Simulation summary

formula  case  theory  remark  quadrupole coupling eQVzz/h of ²⁷Al [MHz]  field-gradient asymmetry η  net spin on the atom (in its Voronoi cell) [electrons]  net s spin on the atom (in its PAW sphere) [electrons]  net p spin on the atom (in its PAW sphere) [electrons]  net d spin on the atom (in its PAW sphere) [electrons]
wurtzite AlN  carbon–beryllium defect pair (CN–BeAl), charge +1, spin 1/2, about Cs symmetry, nucleus: Al with 3 N at 1.86 to 1.88 Å and 1 C at 1.94 Å, 1.94 Å from the atom with the most spin  hybrid DFT (HSE06)  this charge is never the stable one  3.88  0.01  0.008  -0.002  -0.003  0.004